Within r2SCAN, the (11-22) surface of Nb₁₀Ge₇ (space group P-31m) is found to have a work function of 4.25 eV.
A neutral titanium vacancy defect (Vac_Ti) in GaTiGe (space group Cmcm) was studied in r2SCAN, where its change of the net moment by a vacancy equals 0.00 μB.
The (103) surface of FeCo2 (space group P4/mmm) was studied in r2SCAN, where its surface energy equals 2.56 J/m2.
Hg8Cd3WTe12 (space group P1) was studied in r2SCAN+rVV10, where its volume equals 34.7 Å³/atom.
AlCu₉Sr₂ (space group Cmmm) was studied in r2SCAN, where its calculated band gap equals 0.00 eV.
SnHgTl₂Se₄ (space group I-42m) was studied in an optimally tuned hybrid (PBE-based), where its tuned share of exact exchange at short range equals 25.4 % and its spread of the Wannier function that it's tuned on equals 3.25 Å².
Within r2SCAN, Fe₇Mn₆ (space group Cm) is found to have a volume of 12.6 Å³/atom.
The (101) surface of Ir3Sn4 (space group Pnma) was studied in PBEsol, where its work function equals 4.41 eV.
Within HSE06, Ba15Cu32SnO32 (space group I-4m2) is found to have a calculated band gap of 2.68 eV.
Within r2SCAN+D4, SbSiTe₃ (space group R-3) is found to have a net moment of 0.00 μB/atom.
AlInTe₂ (space group I4/mcm) was studied in HSE06, where its calculated least direct gap equals 0.26 eV and its calculated band gap with spin-orbit coupling equals 0.18 eV.
Zr2Ta3Si4 (space group Pnma) was studied in r2SCAN, where its net moment equals 0.00 μB/atom.
SrSb₂O₄ (space group C2/m) (scheme: MBD-FI, parts: layers) was studied in HSE06 without dispersion (on r2SCAN+rVV10's structures), where its exfoliation energy in HSE06 without a dispersion term equals -2.2 meV/Å².
Hf₄N₃ (space group R-3m) was studied in r2SCAN, where its density equals 13.55 g/cm³, its energy above competing phases equals 7 meV/atom, its cohesive energy equals 7.38 eV/atom and its states at Fermi level equals 0.29 per eV per atom.
Ti3GeO8 (space group P2/m) was studied in r2SCAN, of the electrons alone, at long wavelengths, where its birefringence equals 0.285 and its refractive index equals 2.478.
Ni₆Fe₅Si (space group Pmmm) was studied in r2SCAN, where its bulk modulus equals 200 GPa.